Calculated properties

1. monoclinic (P21/c) ZrO2 with Ti on 6.25% of the cation sites, clamped to the polar phase's (111) plane at +1% biaxial strain, in its own lowest orientation, one quasi-random Zr30Ti2O64 cell: r2SCAN+rVV10 Q$_{Bader}$(Ti), mean 2.35 e, Q$_{Bader}$(Zr), mean 2.68 e, Q$_{Bader}$(O), mean -1.33 e
2. polar orthorhombic (Pca21) Hf0.5Zr0.5O2 with Ti on 6.25% of the cation sites, (001) film at +2% biaxial strain, one quasi-random Hf15Zr15Ti2O64 cell: r2SCAN+rVV10 Q$_{Bader}$(Ti), mean 2.35 e, Q$_{Bader}$(Hf), mean 2.73 e, Q$_{Bader}$(Zr), mean 2.69 e, Q$_{Bader}$(O), mean -1.35 e
3. Pca2₁ Hf$_{0.5}$Zr$_{0.5}$O$_2$ with 12.5% Ti on the cation sites, (001) film, ε$_{xx}$ = ε$_{yy}$ = +2%, single SQS cell (Hf$_{14}$Zr$_{14}$Ti$_4$O$_{64}$): r2SCAN+rVV10 Q$_{Bader}$(Ti), mean 2.36 e, Q$_{Bader}$(Hf), mean 2.73 e, Q$_{Bader}$(Zr), mean 2.69 e, Q$_{Bader}$(O), mean -1.33 e
4. Ti-substituted Hf$_{0.5}$Zr$_{0.5}$O$_2$ (monoclinic, P21/c) with a Ti cation fraction of 12.5%, fully relaxed, single Hf$_{14}$Zr$_{14}$Ti$_4$O$_{64}$ SQS: r2SCAN+rVV10 Q$_{Bader}$(Ti), mean 2.35 e, Q$_{Bader}$(Hf), mean 2.72 e, Q$_{Bader}$(Zr), mean 2.68 e, Q$_{Bader}$(O), mean -1.33 e
5. TiSi (space group Pnma): r2SCAN mean net Bader charge per Ti atom 1.23 e, mean net Bader charge per Si atom -1.23 e
6. Ti-substituted HfO$_2$ (monoclinic, P21/c) with a Ti cation fraction of 6.25%, in-plane lattice fixed to the polar phase's (111) plane at +2% biaxial strain, most stable orientation of this phase, one Hf$_{30}$Ti$_2$O$_{64}$ special quasirandom structure: r2SCAN+rVV10 Q$_{Bader}$(Ti), mean 2.35 e, Q$_{Bader}$(Hf), mean 2.72 e, Q$_{Bader}$(O), mean -1.35 e
7. ZrO$_2$, tetragonal, S.G. P42/nmc, 12.5% of cation sites occupied by Ti, in-plane lattice fixed to the polar phase's (111) plane at +2% biaxial strain, most stable orientation of this phase, one Zr$_{28}$Ti$_4$O$_{64}$ special quasirandom structure: r2SCAN+rVV10 (remark: the tetragonal cell is distorted, and is tetragonal only on average) Q$_{Bader}$(Ti), mean 2.35 e, Q$_{Bader}$(Zr), mean 2.69 e, Q$_{Bader}$(O), mean -1.32 e
8. HfO$_2$ in the antipolar Pbca structure with a cation-site Ti doping level of 9.38%, fully relaxed, single Hf$_{29}$Ti$_3$O$_{64}$ SQS: r2SCAN+rVV10 Q$_{Bader}$(Ti), mean 2.36 e, Q$_{Bader}$(Hf), mean 2.73 e, Q$_{Bader}$(O), mean -1.35 e
9. ZrO$_2$ in the antipolar Pbca structure with a cation-site Ti doping level of 37.5%, fully relaxed, single Zr$_{20}$Ti$_{12}$O$_{64}$ SQS: r2SCAN+rVV10 Q$_{Bader}$(Ti), mean 2.35 e, Q$_{Bader}$(Zr), mean 2.68 e, Q$_{Bader}$(O), mean -1.28 e
10. antipolar orthorhombic (Pbca) ZrO2 with Ti on 25% of the cation sites, stress-free, one quasi-random Zr24Ti8O64 cell: r2SCAN+rVV10 Q$_{Bader}$(Ti), mean 2.35 e, Q$_{Bader}$(Zr), mean 2.69 e, Q$_{Bader}$(O), mean -1.30 e
11. Hf$_{0.5}$Zr$_{0.5}$O$_2$, tetragonal, S.G. P42/nmc, 9.38% of cation sites occupied by Ti, fully relaxed, single Zr$_{15}$Hf$_{14}$Ti$_3$O$_{64}$ SQS: r2SCAN+rVV10 Q$_{Bader}$(Ti), mean 2.34 e, Q$_{Bader}$(Hf), mean 2.73 e, Q$_{Bader}$(Zr), mean 2.70 e, Q$_{Bader}$(O), mean -1.34 e
12. tetragonal (P42/nmc) Hf0.5Zr0.5O2 with Ti on 3.12% of the cation sites, stress-free, one quasi-random Zr16Hf15TiO64 cell: r2SCAN+rVV10 Q$_{Bader}$(Ti), mean 2.32 e, Q$_{Bader}$(Hf), mean 2.74 e, Q$_{Bader}$(Zr), mean 2.70 e, Q$_{Bader}$(O), mean -1.35 e
13. ZrO$_2$, tetragonal, S.G. P42/nmc, 3.12% of cation sites occupied by Ti, fully relaxed, single Zr$_{31}$TiO$_{64}$ SQS: r2SCAN+rVV10 Q$_{Bader}$(Ti), mean 2.32 e, Q$_{Bader}$(Zr), mean 2.70 e, Q$_{Bader}$(O), mean -1.34 e
14. Hf$_{0.5}$Zr$_{0.5}$O$_2$, tetragonal, S.G. P42/nmc, 18.8% of cation sites occupied by Ti, fully relaxed, single Hf$_{13}$Zr$_{13}$Ti$_6$O$_{64}$ SQS: r2SCAN+rVV10 (remark: the tetragonal cell is distorted, and is tetragonal only on average) Q$_{Bader}$(Ti), mean 2.35 e, Q$_{Bader}$(Hf), mean 2.73 e, Q$_{Bader}$(Zr), mean 2.69 e, Q$_{Bader}$(O), mean -1.32 e
15. Ti-substituted HfO$_2$ (monoclinic, P21/c) with a Ti cation fraction of 6.25%, fully relaxed, single Hf$_{30}$Ti$_2$O$_{64}$ SQS: r2SCAN+rVV10 Q$_{Bader}$(Ti), mean 2.35 e, Q$_{Bader}$(Hf), mean 2.72 e, Q$_{Bader}$(O), mean -1.35 e
16. ZrO$_2$, tetragonal, S.G. P42/nmc, 18.8% of cation sites occupied by Ti, fully relaxed, single Zr$_{26}$Ti$_6$O$_{64}$ SQS: r2SCAN+rVV10 (remark: the tetragonal cell is distorted, and is tetragonal only on average) Q$_{Bader}$(Ti), mean 2.35 e, Q$_{Bader}$(Zr), mean 2.69 e, Q$_{Bader}$(O), mean -1.31 e